Computed values

an unsupported (010) nanosheet comprising 6 cationic layers of orthorhombic Pca21-ZrO₂ (Ps ∥ c, clean 2×1 surface supercell, 1 Sr_Zr and 1 V_O per 54 Å² cell, placed in the central layers) was studied in LDA on r2SCAN+rVV10 geometries (remark: not checked against measurements; includes a rearrangement of a face), where its E_sol vs. SrO (rock salt, consumed) and ZrO₂ (monoclinic, released) equals -0.360 eV per Sr and its abs. change in face-to-face E_vac offset (doped vs. undoped) equals 1.08 eV.